According to HSE06 on r²SCAN geometries, a Zn atom (bonded to 4 O; 3.44 Å from the defect) at an O vacancy (charge +2; the missing O was bonded to 2 Ga and 1 Zn; nearest metals Ga at 2.1 Å, Zn at 2.2 Å, Ga at 2.6 Å, Zn at 3.0 Å and In at 3.2 Å) in a-InGaZnO4 (remark: such values missed their lab check; a learned potential made the glass; the sign means little, as η is near 1) has a ⁶⁷Zn NMR quadrupolar coupling parameter C_Q of 16.8 MHz. At the TASK on r²SCAN+rVV10 geometries level, a P4mm BaTiO3(001) ferroelectric capacitor with SrO-terminated SrRuO3(001) top and bottom electrodes in short circuit (17 cation planes thick, ending in TiO2, cubic perovskite SrRuO3 strained to fit the film, abrupt single-domain model, with Zr in place of all the outermost cations at its top interface) (remark: not checked against measurements; a band edge is near the Fermi level in r2SCAN+rVV10, so carriers may spill into the film; such voltages were far off in lab checks, mostly with the wrong sign) shows a built-in bias V_bi (TE minus BE electron barrier, D = 0) of 0.06 V. At the r2SCAN meta-GGA level, Ni-doped tetragonal (P42/nmc) ZrO2 with Ni on 6.25% of cation sites and compensating vacancies on 3.12% of O sites (no applied stress, one SQS realization with cell contents Zr30Ni2O62) (remark: the same calculation in r2SCAN+rVV10 missed its lab check) shows a direction-averaged clamped-strain static permittivity of 40.3, an ε_min^S (static, smallest principal value) of 20.1, an intermediate principal low-frequency dielectric constant at constant strain, ionic plus electronic of 44.3 and a largest principal static dielectric constant at fixed strain of 56.7. At the r²SCAN + harmonic transition-state theory level, oxygen vacancy near the Al2O3/Al0.25Ga0.75N(0001) interface (2.7 Å into the amorphous Al2O3 from interface 1, the Ga face, (0001), of Al0.25Ga0.75N against Al2O3, total charge +1, reaction: H in the O vacancy → the vacancy + H on a nearby anion) (remark: one path at one site in one model; only H's modes are counted, with one too many at the saddle; no tunnelling; not checked against measurements) shows a ratio of forward rate constants for H and D, k_f(H)/k_f(D), at 125 °C of 1.3, a ratio of forward rate constants for H and D, k_f(H)/k_f(D), at 400 °C of 1.1, a k_r,H/k_r,D at 125 °C of 2.4 and a k_r,H/k_r,D at 400 °C of 1.6. According to PBEsol ΔSCF on r²SCAN+rVV10 geometries, a C atom (in C2H3O2; bonded to 2 O and C) of reacted acetic acid (split into C2H3O2 (on Zr) and H (on O)) on hydroxylated monoclinic ZrO2(-111) surface (4.5 bridging OH/nm²) (θ = 0.75 nm⁻²) (remark: its lab check passed, but had no case like this; other products may be lower; less sure, as electrons probably drifted into a level that the hole pulls down) has a binding energy E_b of the carbon 1s level with respect to the vacuum level of the surface without adsorbates (calibrated to one measured line) of 293.33 eV. According to ωB97X-D3(BJ), the gas-phase insertion Co(tmeda)Cl2 + SiCl2 → Co(SiCl3)(tmeda)Cl (tmeda: tetramethylethylenediamine) has a length of the reacting Co–Cl bond in the first reactant of 2.21 angstrom, a BO_Mayer(Co–Cl) of the reacting bond in reactant 1 of 0.85 and a Hirshfeld atomic charge on cobalt in reactant 1 of 0.26 e. According to detailed balance with unit sticking on rev-vdW-DF2, CH3CH(CH3)NCCH2 on Si-terminated NiSi2(111) (remark: this method missed its lab check on binding energies) has a base-10 logarithm of the desorption rate constant in s⁻¹ at 200 °C of -3.7, a base-10 logarithm of the desorption rate constant in s⁻¹ at 300 °C of 0.3 and a base-10 logarithm of the desorption rate constant in s⁻¹ at 400 °C of 3.1. At the HSE06 on r²SCAN geometries level, an H atom (of a hydroxyl; nearest O at 0.979 and 1.94 Å; its O has Ga at 1.83 Å (which has 4 O), Zn at 2.19 Å (3 O)) at interstitial H (charge -1; as a hydroxyl; nearest metals Ga at 2.3 Å, Zn at 2.5 Å, Ga at 2.8 Å, Zn at 2.8 Å and Ga at 2.9 Å) in In-Ga-Zn oxide (amorphous, 1:3:2 metal atomic ratio) (remark: such values missed their lab check, which had only other elements; a learned potential made the glass; metals trap two of the electrons, and in HSE06 such forms are almost never as stable as charge +1) shows a NQCC C_Q for ²H of 0.251 MHz and a quadrupolar asymmetry of 0.04.